| crystal | space group | system | method | remark | result |
|---|---|---|---|---|---|
| B2 AuSc | - | DFT-r2SCAN optimised crystal structure | HSE06 hybrid DFT | the lattice has imaginary phonons at 295 K in one or more functionals | Sharvin conductance per unit area through the (001) plane 0.693 ×10¹⁵ S/m²; Sharvin conductance per unit area through the (110) plane 0.814 ×10¹⁵ S/m²; Sharvin conductance per unit area through the (111) plane 0.889 ×10¹⁵ S/m² |
| ScAl3 | Pm-3m | iron-on-aluminum substitution (FeAl) | DFT (PBEsol) | not checked against measurements | formation energy relative to the most stable Fe site in the extreme Al-rich limit, where a native defect has zero formation energy 0.68 eV; formation energy relative to the most stable Fe site in the extreme Sc-rich limit, where a native defect has zero formation energy 0.00 eV; formation energy relative to the most stable Fe site, at the midpoint of the chemical potential range 0.00 eV |
| an isolated pair of neutral Ar and K atoms | - | lowest electronic state found | scalar-relativistic r²SCAN | - | energy of the next electron configuration found above the lowest at 0.7 Å separation 0.28 eV; energy of the next electron configuration found above the lowest at 0.8 Å separation 0.44 eV; energy of the next electron configuration found above the lowest at 0.9 Å separation 0.25 eV; energy of the next electron configuration found above the lowest at 1 Å separation 0.01 eV; energy of the next electron configuration found above the lowest at 1.1 Å separation 0.02 eV; energy of the next electron configuration found above the lowest at 1.2 Å separation 0.63 eV |
| Si0.5Ge0.5(100)-(2×1), with one F on each dimer atom | - | etch step (*Ge)2SiF2 + F(g) → (*Ge)SiF3 + *Ge• (F• breaking the Si-Ge back bond, from the Si side; once the site has reacted with 1 F2), at a site where one Si atom starts bonded to F at 1.58, F at 1.59, Ge at 2.37, Ge at 2.37 Å, 1.22 nm² cell | r²SCAN+rVV10 | not checked against measurements; a structure isn't fully relaxed; its electronic state is in doubt; one random arrangement of the alloy | energy change from the separated reactants to the product -4.18 eV |